Within MS0, TiCo₄Rh₃ in Pmm2 is found to have a calculated bandgap of 0.00 eV.
A freestanding sheet of AgHS in Aem2 (2 layers) was studied in HISS, where its calculated bandgap equals 2.92 eV.
A slab model of the (0001) surface of CuPt₂ (about 13 Å thick, with Pd for the outermost Pt) was studied in HSE06, where its calculated bandgap equals 0.00 eV.
The (001) facet of Pd₂B in Pnnm (7.8 Å film) was studied in HSE06, where its calculated bandgap equals 0.00 eV.
Within HSE06, PtNiAl₃ in P3m1 is found to have a calculated bandgap of 0.00 eV.
Within HSE06, the (010) surface of CuHgInTe3 in Cm (6.7 Å film) is found to have a calculated bandgap of 1.45 eV.
Within rVV10, Sn₂Ta₂TiZrTe₁₂ in P1 is found to have a calculated bandgap of 0.00 eV.
Within r²SCAN+D4, the (100) facet of AgNaF₂ in C2/m (13.6 Å film) is found to have a calculated bandgap of 2.35 eV.
Al2GeTe in I-42d was studied in DD-PBE0, where its calculated bandgap equals 1.46 eV.
Ga₂MgGeN₄ in Pmm2 was studied in PBEsol+D3, where its calculated bandgap equals 1.03 eV.
In experiments on bulk TiB2 (P6/mmm), the band gap is 0 eV (a metal, no gap). Within r2SCAN, the (10-11) surface of AlB2-type TiB2 in P6/mmm (12.1 Å film) is found to have a calculated bandgap of 0.00 eV.
GaIn₂Al₅Sb₄As₄ in P1 was studied in HISS+SOC, where its calculated bandgap equals 0.78 eV.
The (100) facet of Zn₂CdMg₂Se₅ in Imm2 (8.2 Å film) was studied in LDA, where its calculated bandgap equals 1.93 eV.
Within HISS, SrSbO2Cl in P21/m is found to have a calculated bandgap of 5.01 eV.
The (100) surface of SrZnGa in Imm2 (6.9 Å film) was studied in HSE06, where its calculated bandgap equals 0.00 eV.
The (11-20) facet of PdY₂As₂ in P6₃mc (6.4 Å film) was studied in rMS-RPBEl (remark: doubtful: the gap is so narrow that the bands may be crossed or inverted), where its calculated bandgap equals 0.14 eV.
The (10-10) surface of Zr3RhCo2Ga3 in P-62m (12.0 Å film) was studied in HSE06, where its calculated bandgap equals 0.00 eV.
ScAg3Zn2 in P63/mmc was studied in PBEsol, where its calculated bandgap equals 0.00 eV.
Within rev-vdW-DF2, the (100) facet of GaCuSrN in P4/nmm (7.5 Å film) is found to have a calculated bandgap of 0.00 eV.
A freestanding sheet of ZrF₄ in Ccce (2 layers) was studied in rVV10, where its calculated bandgap equals 5.49 eV.
The (100) surface of Rb2HgGeSe4 in I-4 (15.5 Å film) was studied in HSE06, where its calculated bandgap equals 2.19 eV.
NbRbCs₂OF₅ in I4mm was studied in HSE06, where its calculated bandgap equals 0.00 eV.
CuYMg in P-62m was studied in HSEsol, where its calculated bandgap equals 0.00 eV.
Within r2SCAN, LaOH in R-3m is found to have a calculated bandgap of 3.40 eV.
A slab model of the (001) surface of ScSe₂ (about 10 Å thick, with Te for the outermost Se) was studied in LDA, where its calculated bandgap equals 0.24 eV.
MnSbO₄ in P2/c was studied in HISS (remark: doubtful), where its calculated bandgap equals 3.24 eV.
TiTaNi2Al4 in Pmm2 was studied in HSE06, where its calculated bandgap equals 0.00 eV.
Within HSEsol, K2HgCl4 in C2/m is found to have a calculated bandgap of 3.67 eV.
Within HSE06, the (100) facet of ordered Mn₂Ga₀.₅Al₂.₅ in C2/m (11.8 Å film) is found to have a calculated bandgap of 0.00 eV.
When bulk AlAu (monoclinic B31, P21/m) is measured, the band gap is 0 eV (metallic, no gap). The (0001) facet of AlAu in P6₃/mcm (7.1 Å film) was studied in optB88-vdW, where its calculated bandgap equals 0.00 eV.
The (010) facet of KBr₃ in P-1 (12.3 Å film) was studied in r2SCAN, where its calculated bandgap equals 1.83 eV.
Within HSE06, the (010) facet of Ga₃NPSb in Cm (7.5 Å film) is found to have a calculated bandgap of 2.00 eV.